Computed values

Q: What does TASK give for Ag1 Ta1 Zr1 (100) (space group P4/nmm, tetragonal) (6.8 Å thick film)?
A: The work function is 3.09 eV.

Task: estimate the v2-sregTM result for Al1 Mn1 Si1 (001) (space group P4/nmm, tetragonal) (22.8 Å thick film).
Answer: work function 4.73 eV

Q: What does r2SCAN give for La4 Sc1 (101) (space group I4/mmm, tetragonal) (10.7 Å thick film)?
A: The work function is 2.87 eV.

Q: What does SOGGA give for Mg1 S4 Y8 (101) (space group I4/m, tetragonal) (3.7 Å thick film)?
A: The work function is 3.13 eV.

Q: What does r2SCAN+rVV10 give for the (111) surface of Ni6Zn2C (space group Fm-3m) (12.5 Å film)?
A: The work function is 5.31 eV.

Q: What does GAM give for the (110) surface of Cu3AsSe4 (space group Pmn21) (10.1 Å film)?
A: The work function is 5.29 eV.

Q: What does optB88-vdW give for C2 Hf1 N1 Ti2 (110) (space group I4mm, tetragonal) (8.8 Å thick film)?
A: The work function is 3.97 eV.

Task: estimate the PBEsol result for the (010) surface of BaPd2Al5 (space group Immm) (18.3 Å film).
Answer: work function 3.64 eV

Q: What does PBEsol give for a (0001) film of NiCu2Al2 (about 10 Å thick (on the ordered crystal's own axes))?
A: The work function is 4.24 eV.

Task: estimate the HISS result for an ultrathin sheet of Nb3 Se8 W1 (space group Cm, monoclinic) (1L).
Answer: work function 5.75 eV

Q: What does HSE06 give for Ag1 Ni2 Si1 (110) (space group P4/mmm, tetragonal) (9.7 Å thick film)?
A: The work function is 4.59 eV.

Q: What does r2SCAN+rVV10 give for Ca3 Ge2 Sr1 (110) (space group Pmc2₁, orthorhombic) (4.3 Å thick film) (remark: doubtful: the k-mesh, or the interpolation on it, may be too coarse)?
A: The work function is 2.24 eV.

Q: What does vdW-DF2 give for Bi4 Pt2 Rh1 (001) (space group C2/m, monoclinic) (6.1 Å thick film)?
A: The work function is 4.08 eV.

Task: estimate the PBEsol result for a neutral Ta vacancy in a sheet of TaPdNiTe3 (36-atom cell).
Answer: work function 4.61 eV

Q: What does r2SCAN+rVV10 give for the (101) surface of CaCoSb2 (space group P4/nmm) (7.8 Å film)?
A: The work function is 4.53 eV.

Task: estimate the vdW-DF2 result for the (110) surface of Ir4Ni5 (space group I4/mmm) (16.5 Å film).
Answer: work function 5.09 eV

Q: What does PBEsol give for B1 Co1 N1 Sc1 (100) (space group P4/nmm, tetragonal) (4.9 Å thick film)?
A: The work function is 4.12 eV.

Q: What does PBEsol give for Al1 Ga2 La1 Mg1 (100) (space group I4̄m2, tetragonal) (4.3 Å thick film)?
A: The work function is 3.68 eV.

Task: estimate the LDA result for Ba1 Pd1 Si3 (100) (space group I4mm, tetragonal) (4.4 Å thick film).
Answer: work function 3.67 eV

Q: What does HSE06 give for Ir1 Ni2 Zn3 Zr3 (101̄0) (space group P6̄2m, hexagonal) (6.1 Å thick film)?
A: The work function is 3.61 eV.

Task: estimate the HSE12 result for Mo2 N4 Ti1 V1 (112̄0) (space group P6̄m2, hexagonal) (4.2 Å thick film).
Answer: work function 3.88 eV

Task: estimate the r2SCAN result for a (001) film of Hf2Pd2Au (about 10 Å thick (on the ordered crystal's own axes), with Cu for the outermost Au).
Answer: work function 4.17 eV

Task: estimate the HSE06 result for a (10-10) film of TaW6 (about 10 Å thick ({541} on the underlying cubic axes)).
Answer: work function 4.62 eV

Task: estimate the HSEsol result for Li1 O3 Ru1 (100) (space group Pnma, orthorhombic) (10.3 Å thick film).
Answer: work function 5.33 eV

Task: estimate the HISS result for As2 Ir1 La1 Rh1 (100) (space group P4/nmm, tetragonal) (8.6 Å thick film).
Answer: work function 4.12 eV

Q: What does r2SCAN give for the (11-20) surface of PtPdNi2 (space group R-3m) (5.3 Å film)?
A: The work function is 4.66 eV.

Task: estimate the vdW-DF-C09 result for Au1 Zn5 (101̄0) (space group P6̄2m, hexagonal) (8.2 Å thick film).
Answer: work function 3.21 eV

Q: What does r2SCAN give for the (010) surface of La6C2N (space group C2/m) (7.3 Å film)?
A: The work function is 2.45 eV.

Q: What does LDA give for the (100) surface of Nb4Au (space group C2/m) (6.7 Å film)?
A: The work function is 3.91 eV.

Task: estimate the PBEsol result for the (010) surface of Ag2SnSe3 (space group Imm2) (18.9 Å film).
Answer: work function 5.00 eV

Q: What does HSE06 give for Al3 Ga2 Pt1 Sc3 (101̄0) (space group P6̄2m, hexagonal) (17.3 Å thick film)?
A: The work function is 3.81 eV.

Task: estimate the PBEsol result for the (010) surface of Sc2WBiO8 (space group Cmmm) (6.9 Å film) (remark: doubtful).
Answer: work function 6.14 eV